Simulation summary

At the r²SCAN+rVV10 level, an ultrathin sheet of MnBi2Te4 (bilayer, parallel stacking, Te over Bi) shows a valence band maximum below the vacuum level of 4.81 eV.
According to revPBE+D3, an ultrathin sheet of SnSSe (remark: doubtful) has a valence band maximum below the vacuum level of 6.54 eV.